{"compound": "amorphous InGaZnO4", "system": "O atom (bonded to 1 Ga and 3 Zn; 3.10 Å from the defect) at interstitial H (charge +1; as a hydroxyl; nearest metals Zn at 2.5 Å, Zn at 2.5 Å, In at 2.6 Å, Zn at 2.7 Å and Ga at 3.1 Å)", "method": "DFT-r2SCAN", "remark": "such values missed their lab check; a learned potential made the glass; includes a lasting rearrangement of the glass", "nuclear quadrupole coupling constant C_Q of ¹⁷O [MHz]": 2.59, "electric field gradient asymmetry parameter": 0.80}